DFT results

Formula & Space group & Theory & Energy of formation [eV per atom] \\
\hline
CCrHf & P3m1 & revPBE & -0.28 \\
Au$_2$PPbSb & Amm2 & PBEsol & 0.18 \\